Computed values

Dissolved Ti in TaN (P-62m) (rich limits set by the pure elements or spontaneous vacancies, ignoring other compounds) was studied in r2SCAN (remark: this method missed its lab check; may not be converged with the cell's size; this route is in doubt), where its Q (V_Ta mechanism, equilibrium, Ta-rich, from the most stable site) equals 6.84 eV and its equilibrium activation energy Q for diffusion via Ta vacancies in the N-rich limit, measured from its lowest-energy site equals 4.14 eV.
Within PBEsol on r²SCAN geometries, Nb impurity in TaSi2 (P6_222, #180) (chemical potentials bounded by the elemental phases or spontaneous vacancy formation, competing compounds not considered) (remark: the same calculation in r2SCAN missed its lab check; this route is in doubt) is found to have a Q (V_Ta mechanism, equilibrium, Ta-rich, from the most stable site) of 8.85 eV and an equilibrium activation energy Q for diffusion via Ta vacancies in the Si-rich limit, measured from its lowest-energy site of 7.10 eV.
Within PBEsol on r²SCAN geometries, In impurity in Ta2N (P-31m, #162) (chemical potentials bounded by the elemental phases or spontaneous vacancy formation, competing compounds not considered) (remark: the same calculation in r2SCAN missed its lab check) is found to have a Q (V_Ta mechanism, equilibrium, Ta-rich, from the most stable site) of 6.30 eV and an equilibrium activation energy Q for diffusion via Ta vacancies in the N-rich limit, measured from its lowest-energy site of 4.72 eV.
Au impurity in Ta2C (P-3m1, #164) (chemical potentials bounded by the elemental phases or spontaneous vacancy formation, competing compounds not considered) was studied in RPBE on r²SCAN geometries (remark: the same calculation in r2SCAN missed its lab check), where its Q (V_Ta mechanism, equilibrium, Ta-rich, from the most stable site) equals 7.24 eV and its equilibrium activation energy Q for diffusion via Ta vacancies in the C-rich limit, measured from its lowest-energy site equals 6.24 eV.